PET-OMat-S+D3(BJ) (machine-learned potential) predicts that ordered In<sub>0.4</sub>Ga<sub>0.6</sub>Sb (I-4m2) (+1.6% biaxial strain in the (001) plane) has a mean atomic volume of 31.6 A^3/atom.
DFT-r2SCAN gives InAlO<sub>3</sub> (R3c) a formation energy of -2.56 eV atom⁻¹.
GW (G₀W₀@PBE) gives Cu<sub>2</sub>GaAlO<sub>4</sub> (P-3m1) (+1% uniaxial strain along [11-20]) a calculated E<sub>g</sub> (direct) of 3.495 eV.
WC gives Tl<sub>3</sub>AsS<sub>3</sub> (R3m) a hole effective mass (harmonic mean over directions) of 0.369 m₀.
CHGNet 0.3.0 (machine-learned potential) predicts that Ba<sub>2</sub>NiCrO<sub>6</sub> (P4/mmm) (remark: doubtful: it relaxed to a cell whose proportions differ from the given one's by over 8%) has a VRH shear modulus G of 44.33 GPa, a Hill Young's modulus E<sub>H</sub> of 115.9 GPa, an elastic constant C<sub>11</sub> of 156.8 GPa, an elastic constant C<sub>12</sub> of 78.55 GPa, an elastic constant C<sub>13</sub> of 74.45 GPa and an elastic constant C<sub>33</sub> of 135.6 GPa.
DFT-PBEsol predicts that In<sub>2</sub>BSb<sub>3</sub> (Imm2) has a frequency of the lowest Γ-point optical mode (negative values denote imaginary frequencies) of 32.42 cm^-1.
PET-OMAD-S+D3(BJ) (machine-learned potential) predicts that CdZn<sub>3</sub>SSe<sub>3</sub> (R3m) has a mean atomic volume of 22.2 A^3/atom.
revPBE predicts that GeTiO4 (P21/c) (remark: doubtful: it includes the strain energy of another functional's geometry) has a formation energy of -2.09 eV atom⁻¹.